First-principles data

r2SCAN+rVV10 run on Zr3PtC in Cmcm, (130) surface finished: workfunction = 3.88 eV
r2SCAN run on AuCu3-type YIn3 in Pm-3m, (221) surface plane finished: workfunction = 3.88 eV